Simulation summary

compound	space group	theory	result
KSrGeNbO6	P4/nmm, No. 129	HSE06	calculated band gap 4.54 eV
CoTa2S6	C2/m, No. 12	r2SCAN+rVV10	calculated band gap 0.00 eV
Be2GeON2	P63mc, No. 186	r2SCAN	volume per atom 8.5 Å3/atom
Be4Mo2CN4	R3m, No. 160	HSE06	calculated band gap 1.43 eV